CCSD(T)//ωB97X-D3(BJ) run on gas-phase dissociative ionization e⁻ + SbMe2(NHMe) → SbMe2 + NHMe⁺ (rearranged) + 2 e⁻ (remark: not checked against measurements) finished: thermochemical threshold at 0 K = 8.49 eV